First-principles data

The band of the antisymmetric C-H stretch of CH3 bonded to Si (4 modes per cell) at the reacting site after the step O-H* + SiMe3(OMe) → O-SiMe2(OMe)* + CH4 on α-cristobalite SiO2(101) with a single-silanol density of 4.9 nm⁻² (lateral cell size 1.6 nm²) was studied in rev-vdW-DF2 (remark: the product may have lower forms), where its mean internuclear distance r of the bonds taking part in the stretch equals 1.102 Å.
The band of the Mo-O stretch of OH bonded to Mo (one mode per cell) at the reacting site after the step O-MoCl4* + H2O → O-MoCl3(OH)* + HCl (earlier: MoCl5 binds at O-H and loses Cl as HCl) on hydroxylated α-Al2O3(0001), with 15.3 bridging OH per nm² (1.4 nm² cell) was studied in PBEsol (remark: the product may have lower forms), where its mean internuclear distance r of the bonds taking part in the stretch equals 1.923 Å.
The band of the N-H stretch of hydrogen-bonded NH bonded to two Si (one mode per cell) at the reacting site after the step N-H* + SiMe3(NMe2) → N-SiMe3* + HNMe2 on β-Si3N4(10-10) with 4.5 NH2/nm² and 4.5 NH/nm² (lateral cell size 1.3 nm²) was studied in PBEsol (remark: the product may have lower forms), where its mean internuclear distance r of the bonds taking part in the stretch equals 1.041 Å.
Within PBEsol, the band of the Ru-C stretch of CH bonded to two C and Ru (mixed with the skeletal bend at CH bonded to two C and Ru; the higher in wavenumber of 2 such; one mode per cell) at the reacting site after the step RuCp2 → Ru(C5H5)* + C5H5* on bare (0001)-oriented Ru (lateral cell size 1.0 nm²) (remark: the product may have lower forms) is found to have a mean internuclear distance r of the bonds taking part in the stretch of 2.142 Å.